DFT results

[ωB97M(2) with measured sublimation enthalpies] reaction Mo(N(CH3)2)4(g) + 20/3 O3(g) → Mo(s) + 8 CO2(g) + 12 H2(g) + 4 NO(g) (remark: the same calculation in ωB97M-V missed its lab check): ΔH_rxn(298 K) = -41.43 eV